normal As–As bond in the vicinity of the GaAs(001)/Al2O3 interface (GaAs with As termination), 1.0 Å into the GaAs from interface 1, the upper As-terminated (001) face of GaAs against Al2O3, total charge 0, reaction: As-As + NH3 → As-NH2 + H-As; HSE06 (remark: one path at one site in one model; the products have a lower arrangement; not checked against measurements); FS energy referenced to the separated reactants, neutral site and gas-phase NH3: 1.50 eV